ωB97X-D3(BJ) gives gaseous Me2CO⁺ (doublet, cation of: acetone) a net Hirshfeld charge on each CH3 fragment of 0.32 e, a stockholder (Hirshfeld) charge on the C atom that carries no H of 0.25 e, a Hirshfeld charge q(O) of 0.12 e, a Hirshfeld spin density on each CH3 group of 0.12, a spin population (Hirshfeld) on the C atom with no C–H bond of 0.06 and a Hirshfeld spin density on O of 0.71.
r2SCAN+rVV10 gives wurtzite AlN with Mg on 25% of the cation sites and Ta on 12.5% of the cation sites ((0001) film at -2% biaxial strain, one quasi-random Al30Mg12Ta6N48 cell, uniform polarization reversal through the layered hexagonal structure) (remark: not checked against measurements) a polarization reversal barrier of 373.5 meV per formula unit, an energy difference between the reversed and initial states at fixed dopant positions of -0.8 meV per formula unit and a P_s along c (ΔP/2) of 133.1 μC/cm2.
DD-RSH-CAM gives Mg_i in ordered Hf0.5Zr0.5O2 (P-1, #2) (an ordered alloy) (remark: the carriers may be the host's own; a lower state may be missing; a charge may not be stable; this method missed its lab check on levels) a no-phonon line energy for hole trapping by the defect in charge state +1 of 5.45 eV, a Franck–Condon shift for hole capture at charge +1 of 1.13 eV, an emission maximum assuming radiative hole capture by a center of charge +1 of 4.32 eV and an emission FWHM at room temperature for hole capture in charge state +1 of 0.70 eV.
optB88-vdW//r2SCAN+rVV10 predicts that the reaction Mo(MeCp)(CO)2(NO) → O* + C8H7MoNO2* (Mo(MeCp)(CO)2(NO) = dicarbonyl(methylcyclopentadienyl)(nitrosyl)molybdenum) at a full inhibitor layer of bis(dimethylamino)dimethylsilane (bound by SiMe2(NMe2)2 → SiC6H17N2* + ½ H2; 2.0 per nm²), less one molecule per cell, on clean Mo(110) surface (1.54 nm² cell) (remark: not checked against measurements) has a ΔE_r for forming the adsorbed products from the non-interacting reactants of -9.82 eV.
RPBE on r2SCAN geometries predicts that Cu diffusion by exchange with a vacancy in Nb4N3 (niobium nitride) (I4/mmm, #139) (on Nb's site, paired with a vacancy of Nb, rich limits set by the pure elements or spontaneous vacancies, ignoring other compounds) (remark: the same calculation in r2SCAN missed its lab check; diffusion in real samples may be far faster) has an activation energy of diffusion with equilibrium vacancies, Nb-rich of 4.45 eV and an activation energy of diffusion with equilibrium vacancies, N-rich of 3.07 eV.
PBE0-D3(BJ) predicts that gaseous AsH3 has an As-H bond length (central atom to ligand) of 1.518 Å, a partial charge on the central As from IAO population analysis of 0.03 e and a q_Bader(As), central atom of 0.80 e.
HSE06 on r2SCAN+rVV10 geometries predicts that indium-doped AlN, hexagonal BN-like polymorph with planarity enforced, 16.7% cation-site doping (clamped to the wurtzite phase's (0001) plane at +2% biaxial strain, one quasi-random Al40In8N48 cell) (remark: not checked against measurements) has a highest occupied level with respect to that of the wurtzite film, using the anions for alignment of 0.99 eV and a ΔE_c (conduction-band edge minus that of the wurtzite film, anion-referenced) of 0.64 eV.
HSE06 on r2SCAN geometries predicts that an In atom (bonded to 5 O at 2.09 to 2.22 Å) in amorphous In2O3 (defect-free, quenched sample 2) (remark: such values missed their lab check, which had only other elements; a learned potential made the glass) has a C_Q(¹¹⁵In) of 233 MHz.
DFT (r2SCAN) predicts that Mo on C's site in 3C-SiC (F-43m) has a Mo–Si nearest-neighbour bond length for charge +2 of 2.26 Å, a magnitude of the Mo displacement from its lattice site for defect charge +2 of 0.94 Å, a Mo–Si nearest-neighbour bond length for charge +1 of 2.23 Å, a magnitude of the Mo displacement from its lattice site for defect charge +1 of 0.98 Å, a Mo–Si nearest-neighbour bond length for charge 0 of 2.22 Å and a magnitude of the Mo displacement from its lattice site for defect charge 0 of 1.03 Å.
ωB97X-D3(BJ) gives gaseous Pt(acac)2⁻ (doublet, anion of: bis(acetylacetonato)platinum) a zero-point vibrational energy of 6.115 eV.
RPBE//rev-vdW-DF2 predicts that the surface step cyclo[CH2CH2CH2CH2CHCH]* → cyclo[CH2CH2CH2CHCHCH]* + H* on the Si-terminated C54-TiSi2(111) surface (remark: the reactant is unbound in this method, so this means little) has an energy barrier for the surface reaction from the adsorbed initial state of 1.02 eV.
r2SCAN+rVV10 gives a surface Ru atom (bonded to O and 9 Ru, and to Br of the adsorbate; 1.1 Å below the adsorbate-free surface's top heavy atom; one of 5 alike) beside reacted Br2 (split into 2 × Br (on Ru)) on Ru(0001) surface with a 1/4 ML p(2×2) oxygen adlayer in hcp hollow sites (coverage 0.99 per nm²) (remark: other products may be lower) a r(Ru-O) of 2.02 Å, a shortest Ru–Ru bond of 2.59 Å, an upper end of the Ru–Ru bond-length range of 2.83 Å and a ruthenium–bromine bond distance to the adsorbate of 2.60 Å.
r2SCAN+rVV10 gives bis(ethylcyclopentadienyl)ruthenium adsorbed on a full inhibitor layer of methanethiol (bound by MeSH → CH3S* + ½ H2; 6.1 per nm²), less one molecule per cell, on clean Cu(111) surface (1.48 nm² cell) (remark: not checked against measurements; the inhibitors move aside, over an unknown barrier) a molecular ΔE_ads (negative for binding) of -0.91 eV.
RPA+rSE@PBEsol//r2SCAN+rVV10 gives RuCp2 adsorbed on fluorinated monoclinic HfO2(-111), with 18.3 F per nm² (coverage 0.76 per nm², intact) (remark: not checked against measurements; the surface is metastable, as it has a lower form) a binding energy to the surface (negative if bound) of -0.58 eV.
DFT (PBEsol) predicts that Al-substituted rutile TiO2 (8-f.u. supercell, 2 Al_Ti, 1 oxygen vacancy) (one quasi-random cell, stress-free, space group Cm, the ideal rutile cell's axes a ≤ b) (remark: not checked against measurements) has a length of lattice vector a of 4.568 Å, a lattice constant b of 4.568 Å, a unit cell parameter c of 2.936 Å, a volume per f.u. of 30.60 Å3 and a largest deviation of α, β or γ from 90° of 2.3 degrees.
rev-vdW-DF2 predicts that subsurface interstitial O under the Ni-terminated δ-Ni2Si(100) surface (axes b < a < c, the most weakly bound atom of an adsorbed layer of 9.6 O atoms/nm² (5 per cell), with the others left on the surface, most stable site 2.15 to 4.3 Å deep) (remark: this method missed its lab check on pure metals; reference state: metastable, as a structure with another adatom moved lies lower) has a ΔE relative to on-surface O of 1.67 eV.
r2SCAN+rVV10 predicts that the reaction HfCl4 → HfCl3* + Cl* at a full inhibitor layer of dichlorodimethylsilane (bound by SiMe2Cl2 → SiC2H6* + 2 Cl*; 2.0 per nm²) on bare W(110) (1.48 nm² cell) (remark: not checked against measurements; from a constrained structure, not a true saddle; the inhibitors move aside, over an unknown barrier) has a transition-state energy relative to the separated reactants of -0.90 eV, an activation barrier from the adsorbed state of 0.25 eV and a shift of the transition-state energy by the inhibitor, inhibited less uninhibited surface, each at its best site of 2.12 eV.
DFT (PBEsol) predicts that a single C adatom on bare GaN(10-10) (remark: the same calculation in r2SCAN+rVV10 missed its lab check on barriers; the adatom is metastable, as it's lower once it enters or rearranges the surface) has a ΔE_hop, easy direction of 2.395 eV and an adatom migration barrier for hopping in the second most favorable direction of 2.704 eV.
optB88-vdW//rev-vdW-DF2 gives the surface dissociation step NiHCl* + * → NiCl* + H* on Al/Ni-terminated NiAl(110) (remark: the same calculation in rev-vdW-DF2 missed its lab check) an energy barrier for the surface reaction from the adsorbed initial state of 0.31 eV.
r2SCAN+rVV10 gives the reaction Si-O + H2 → Si-H + H-O of one molecule with one Si-O bond in a-SiO2 (1 OH per 6 Si, Si36O75H6 supercell) (lowest found in a search over such bonds) (remark: this method missed its lab check on reaction energies; the glass is a bond-switching model) a reaction energy relative to the gas-phase molecule and the pristine glass (negative = exothermic) of 0.58 eV.
optB88-vdW//r2SCAN+rVV10 predicts that the reaction [C2H2N3]* + Ru(tmm)(CO)3 → [C2H2N3]Ru(tmm)(CO)2* + CO (Ru(tmm)(CO)3 = tricarbonyl(trimethylenemethane)ruthenium) at a full inhibitor layer of 1,2,4-triazole (bound by triazole → C2H2N3* + ½ H2; 5.6 per nm²), less one molecule per cell, on bare TiN(100) slab (1.78 nm² cell) (remark: not checked against measurements; its electronic state is in doubt) has a transition-state energy relative to the separated reactants of 0.51 eV, an activation barrier from the adsorbed state of 1.53 eV, a ΔE_r for forming the adsorbed products from the non-interacting reactants of 0.04 eV and an overall energy change of reaction from isolated reactants to isolated products of 0.26 eV.
LC-ωPBE-D3(BJ)/SMD//B3LYP-D4 gives the aqueous cleavage of the Si-O bond of Si(OH)2-O in the ring Si(OH)2O(SiH2O) (a cluster model of strained SiO2) by water (3 further explicit waters, in pure water, associative path) (remark: this method missed its lab check; in ωB97M-V/SMD it lies below a neighboring minimum, so is no barrier from that side) a Gibbs free energy of the second transition state (H transfer) relative to the separated reactants at 25 °C of 9.1 kJ/mol.
r2SCAN+rVV10 predicts that polar orthorhombic (Pca21) ZrO2 with Al on 6.25% of the cation sites, Si on 3.12% of the cation sites and compensating vacancies on 1.56% of the O sites (stress-free, one quasi-random Zr29Al2SiO63 cell, single domain, axis 1 the long one and 3 along the polarization as counted from fluorite) (remark: not checked against measurements; the polar phase is strongly distorted) has an elastic stiffness coefficient c44 (Voigt notation) of 71 GPa, an elastic stiffness coefficient c55 (Voigt notation) of 41 GPa and an elastic stiffness coefficient c66 (Voigt notation) of 73 GPa.
r2SCAN + Boltzmann transport with a constant mean free path predicts that TaIrSi (tantalum iridium silicide) (Pnma, #62) (r2SCAN structure, axes b < a < c) (remark: this method missed its lab check; a component's sign depends on the scattering that is assumed; the bands' parts of the mean Hall coefficient nearly cancel, so unequal scattering could change even its sign) has a low-field Hall coefficient R_0 for H ∥ a at T = 295 K of 0.574 ×10⁻¹⁰ m³/C, an ordinary low-field Hall coefficient R_H for B ∥ b at 295 K (negative for electrons) of 2.52 ×10⁻¹⁰ m³/C, a 295 K low-field ordinary Hall coefficient (B along c, electrons negative, holes positive) of -11.6 ×10⁻¹⁰ m³/C and a direction-averaged ordinary low-field Hall coefficient R_H at 295 K (negative for electrons) of -2.82 ×10⁻¹⁰ m³/C.
a collision-limit estimate on CCSD(T)//PBE0-D3(BJ) with Lindemann falloff gives the gas-phase reaction TaCp(CO)4 → TaCp(CO)3 + CO (remark: not checked against measurements; a ground state's spin is unsure; the products need a change of spin) a log10 of an upper bound on the rate constant in s⁻¹ at 300 °C, in 100 Pa of N2 of 0.4.
HSE06+rVV10 on r2SCAN+rVV10 geometries predicts that one Ca atom on a defect-free, freestanding hexagonal SiO2 bilayer (where it lands, in a periodic sheet of 84 atoms) has an absolute HOMO level on the vacuum scale, atom side of -3.06 eV and a LUMO energy relative to the vacuum level on the atom's side of -2.22 eV.
B2GP-PLYP-D3(BJ)//ωB97X-D3(BJ) predicts that the gas-phase ion-pair formation e⁻ + InCpMe → InCp⁺ + CH3⁻ + e⁻ (remark: not checked against measurements) has a thermochemical threshold at 0 K of 7.93 eV.
r2SCAN+rVV10 predicts that the reaction Ru(tmm)(CO)3 → Ru(tmm)(CO)2* + CO (Ru(tmm)(CO)3 = tricarbonyl(trimethylenemethane)ruthenium) at a full inhibitor layer of methanesulfonic acid (bound by MeSO3H + NH2* → CH3SO3* + NH3; 3.4 per nm²), less one molecule per cell, on a-Si3N4 with 4.3 NH2/nm² and 4.3 NH/nm² (1.16 nm² cell) (remark: not checked against measurements; an unconfirmed saddle; its edge-sharing tetrahedra may be unusually reactive; one patch of a glass that a learned potential made; the slab has a lower form) has a transition-state energy relative to the separated reactants of 1.30 eV, an activation barrier from the adsorbed state of 1.97 eV and a shift of the transition-state energy by the inhibitor, inhibited less uninhibited surface, each at its best site of 0.38 eV.
HSE06 ΔSCF on r2SCAN geometries gives an O atom (neighbours Ga at 1.86 Å (which has 4 O), Zn at 1.97 Å (4 O), In at 2.06 Å (5 O)) in a-InGaZnO (In:Ga:Zn = 1:1:4) (defect-free, quenched sample 1) (remark: not checked against measurements; a learned potential made the glass) an O 1s chemical shift in binding energy, referenced to the average of all O sites in the defect-free film of 0.05 eV.
ωB97X-D3(BJ) gives gaseous MoCl5(AsH3)⁻ (triplet, anion of: (arsine)pentachloromolybdenum) a minimum Mo–Cl distance between central atom and ligand of 2.287 Å, a longest Mo–Cl distance from the central atom to a ligand of 2.391 Å, a molybdenum–arsenic distance of 2.613 Å, a smallest arsenic–molybdenum–chlorine angle of 75 degrees, a maximum As–Mo–Cl valence angle of 175 degrees and a smallest angle subtended at molybdenum by two bonded chlorine atoms of 88 degrees.
HSE06 on r2SCAN geometries gives an O atom (neighbours Ga at 1.82 Å (which has 4 O), Zn at 1.98 Å (5 O), In at 2.26 Å (6 O), Zn at 2.29 Å (4 O); 3.9 Å from the defect) at interstitial H (charge -1; as H on metal; nearest metals Ga at 1.6 Å, Zn at 1.8 Å, Zn at 2.9 Å, Ga at 3.1 Å and Zn at 3.5 Å) in InGaZnO4 in the amorphous phase (remark: such values missed their lab check; a learned potential made the glass; usually not the lowest form at this charge; includes a lasting rearrangement of the glass; the sign means little, as η is near 1) a ¹⁷O quadrupole coupling constant (C_Q) of -3.51 MHz and an asymmetry parameter of the nuclear quadrupole interaction of 0.93.
rev-vdW-DF2 predicts that CNH* → NH* + C* on Rh(111) (remark: not checked against measurements) has a ΔE_rxn (species adsorbed separately) of -0.34 eV.